formula & space group & case & method & remark & net moment [μB per atom] & lab value \\
\hline
Sr3HfRu2O9 & P-3m1, trigonal & - & r2SCAN meta-GGA & - & 0.27 & - \\
antiperovskite Mn4N & Pm-3m & - & DFT (PBEsol) & doubtful & 0.31 & saturation moment per atom = 0.2 μB \\
Ba2Mn3As2O2(100) & I4/mmm, tetragonal & t_film = 7.8 Å & HSE06 hybrid DFT & not the ground state & 1.48 & - \\
Ti2WCo3Ge3(010) & Amm2, orthorhombic & t_film = 15.7 Å & DFT (PBEsol) & - & 0.14 & - \\